Computed values

HSE predicts that CaPb2 in Pnma has a computed electronic band gap of 0.00 eV.

PET-MAD-S 1.6 (machine-learned potential) predicts that the (001) surface of Ca2Ir2Al3 in C2/m (12.8 Å film) has a surface energy γ of 1.39 J/m^2.

r²SCAN gives Pd<sub>7</sub>InSb<sub>2</sub>As<sub>2</sub>(100) surface in C2/m (8.1 Å thick film) an average DOS within approximately ±0.2 eV of the Fermi level of 0.366 states/eV per atom.

MACE-MPA-0 (machine-learned potential) predicts that a neutral interstitial O atom in TiRhCu in I4mm (27 atoms per supercell, pure elements as reference) has an E<sub>form</sub> of -1.59 eV.

PBEsol+DMFT predicts that a substitutional Al impurity at the Fe site in Ni<sub>3</sub>Fe in P6<sub>3</sub>/mmc (1-in-6 replacement) has a largest local d moment surviving at long times in the paramagnet of 2.465 μB and a largest instantaneous d-electron local moment of 2.716 μB.

PBEsol+D3(BJ) predicts that beta-KBH<sub>4</sub>(001) surface (9.8 Å thick film) has a VBM depth below vacuum of 6.58 eV.

mBEEF gives ordered Hg<sub>0.5</sub>Zn<sub>0.5</sub>Se<sub>0.5</sub>Te<sub>0.5</sub> in P1 a computed largest E<sub>g</sub> near the Fermi energy of 0.351 eV and a computed energy separation between the highest filled and lowest empty states of 0.351 eV.

HSE predicts that a substitutional Au impurity at the Pt site in PtZn<sub>7</sub> in Fm-3m (1-in-4 replacement) has an average DOS within approximately ±0.4 eV of the Fermi level of 0.235 states/eV per atom.

HSE predicts that LaIr<sub>2</sub>PdAl<sub>4</sub>(10-10) surface in R-3m (3.7 Å thick film) (remark: doubtful: it includes the strain energy of another functional's geometry) has a surface energy γ of 1.68 J/m^2.

B3PW91 gives CdZn<sub>5</sub>O<sub>6</sub> in Cm a computed largest E<sub>g</sub> near the Fermi energy of 2.252 eV and a computed energy separation between the highest filled and lowest empty states of 2.252 eV.

GGA-PBEsol gives SrAg<sub>2</sub>InGa(010) surface in Imm2 (4.5 Å thick film) an average DOS within approximately ±0.2 eV of the Fermi level of 0.594 states/eV per atom.

PET-MAD-S 1.6 (machine-learned potential) gives Pb<sub>3</sub>Sn<sub>2</sub>S<sub>3</sub>Te<sub>2</sub> in Cm a volume per atom of 29.2 Å³/atom.

rev-vdW-DF2 predicts that B<sub>4</sub>P<sub>3</sub>N in Imm2 (remark: doubtful: the gap is so narrow that the bands may be inverted) has a conduction-band effective mass of 0.39 m₀.

SevenNet-0 (machine-learned potential) gives CoPt<sub>3</sub>Ni<sub>3</sub> in Imm2 a G<sub>Hill</sub> of 62.38 GPa, a polycrystalline Young's modulus (Hill) of 170.9 GPa, a ν<sub>H</sub> of 0.369, a polycrystalline longitudinal elastic wave velocity v<sub>l</sub> of 4.513 km s⁻¹, a v<sub>t</sub> (polycrystal) of 2.054 km s⁻¹ and an elastic Debye temperature θ<sub>D</sub> of 292.0 K.

r2SCAN+SOC predicts that Hf5TaC2 in P3m1 has a heat of formation of -0.52 eV/atom.

r²SCAN gives oP10-FeB<sub>4</sub> a heat of formation of -0.09 eV/atom.

rSCAN gives B<sub>2</sub>PSb in R3m (remark: doubtful: it includes the strain energy of another functional's geometry) a heat of formation of 0.09 eV/atom.

r2SCAN+D3(BJ) predicts that Bi substituting for In (site 1 of 2) in In3Te4 in R-3m (1 in 12) has an average DOS within approximately ±0.4 eV of the Fermi level of 0.268 states/eV per atom.

PET-OMat-S (machine-learned potential) predicts that LaRhIn(10-10) surface in P-62m (13.1 Å thick film) has a surface energy γ of 0.82 J/m^2.

PBEsol+D3(BJ) gives a neutral vacancy on the P sublattice (site 3 of 3) in In<sub>5</sub>N<sub>2</sub>P<sub>3</sub> in Cm (30 atoms per supercell, pure elements as reference) (remark: doubtful: it includes the strain energy of another functional's geometry) an E<sub>form</sub> of 2.03 eV.

r²SCAN predicts that Ga1 H1 O3 S1 in P-1 has a conduction-band effective mass of 1.01 m₀.

TM gives ordered InP<sub>0.2</sub>As<sub>0.6</sub>Sb<sub>0.2</sub>(010) surface in Imm2 (8.7 Å thick film) a computed electronic band gap of 0.82 eV.

HSE predicts that LuPdPb in P-62m has a volume per atom of 22.0 Å³/atom.

r²SCAN predicts that Zn2GaMg in P-1 has an average DOS within approximately ±0.4 eV of the Fermi level of 0.301 states/eV per atom.

r²SCAN predicts that a substitutional S impurity at the Se site (site 2 of 4) in a sheet of WMo<sub>2</sub>Se<sub>4</sub>Te<sub>2</sub> (1-in-12 replacement) (remark: doubtful) has an electron affinity (EA) of 4.18 eV.

GGA-PBEsol predicts that IrF<sub>4</sub>(100) surface in Fdd2 (7.0 Å thick film) has a mean nearest-neighbour distance of 1.865 Å, a z<sub>max</sub> − z<sub>min</sub> of the slab's atomic positions of 8.939 Å and a shortest interatomic contact of 1.831 Å.

r²SCAN predicts that Sc<sub>2</sub>ZrN<sub>3</sub>(10-10) surface in P-3m1 (11.0 Å thick film) has a mean nearest-neighbour distance of 2.141 Å, a z<sub>max</sub> − z<sub>min</sub> of the slab's atomic positions of 9.725 Å and a shortest interatomic contact of 2.006 Å.

PET-OMat-S (machine-learned potential) gives ZrTiAg in I4mm an elastic stiffness constant C<sub>44</sub> of 57.35 GPa, a ν<sub>H</sub> of 0.329, a polycrystalline longitudinal elastic wave velocity v<sub>l</sub> of 4.622 km s⁻¹, a v<sub>t</sub> (polycrystal) of 2.334 km s⁻¹ and an elastic Debye temperature θ<sub>D</sub> of 289.8 K.

OFR2 predicts that a neutral vacancy on the Se sublattice in NiSe<sub>2</sub>V<sub>2</sub>O<sub>10</sub> in P-1 (30 atoms per supercell) has a total magnetic moment per cell of 2 μB and a maximum site-projected spin moment of 0.974 μB.

GGA-PBEsol predicts that a neutral Sn vacancy (next to 1 Ge and 3 Si) in Sn3Ge3Si10 in Cm (32-atom cell) has an average DOS within approximately ±0.4 eV of the Fermi level of 0.206 states/eV per atom.

mBEEF predicts that a substitutional Au impurity at the Ir site (site 2 of 5) in Hf<sub>3</sub>VIr<sub>12</sub> in P4/mmm (1-in-24 replacement) has an average DOS within approximately ±0.4 eV of the Fermi level of 0.601 states/eV per atom.

r²SCAN gives Ca5MgS6 in C2/m a volume per atom of 22.3 Å³/atom.